Computed values

crystal & symmetry & method & total magnetic moment per atom [μB/atom] \\
\hline
Li3YBr6 & C2/m, monoclinic & r²SCAN+rVV10 & 0.00 \\
Y2IrGe4 & Amm2 & r²SCAN & 0.00 \\
Cs2CoF5 & P4/mmm, tetragonal & r²SCAN+U & 0.00 \\
KAsO3 & P212121, orthorhombic & r²SCAN & 0.00 \\